| Crystal | Theory | Remark | d-band centroid of outermost-layer Ir measured from the Fermi level [eV] | d-band centroid of outermost-layer Zn measured from the Fermi level [eV] |
|---|---|---|---|---|
| Ir(111) with Zn in a quarter of its top layer | r²SCAN+rVV10 | the program warned about an electronic state; the added element's arrangement is assumed | -2.10 | -6.70 |